- Mg3Zn3S4Se2 (Cm): r²SCAN+rVV10 formation energy per atom -1.3 eV/atom
- orthorhombic MgAg2TeSe4 (Imma): DFT-PBEsol formation energy per atom -0.3 eV/atom
- triclinic Cu2C3S3 (P-1): DFT-PBEsol formation energy per atom 0.0 eV/atom
- tetragonal strontium platinum arsenide SrPtAs (I4_1md): DFT-HSE06 (remark: doubtful: it includes the strain energy of another functional's geometry) formation energy per atom -1.1 eV/atom
- orthorhombic tungsten chromium boride W3CrB4 (Imm2): DFT-HSE06 (remark: doubtful: it includes the strain energy of another functional's geometry) formation energy per atom -0.3 eV/atom
- Sr2Au3Ga6 (P-62m): DFT-r2SCAN formation energy per atom -0.5 eV/atom
- monoclinic Zr2SnWS6Se2 (Cm): rev-vdW-DF2 formation energy per atom -1.0 eV/atom
- two-layer pseudowollastonite (CaSiO3) (C2/c): DFT (LDA) (remark: doubtful: it includes the strain energy of another functional's geometry) formation energy per atom -3.4 eV/atom; vs observed: formation enthalpy = -1627.6 kJ/mol (pseudowollastonite, 298.15 K)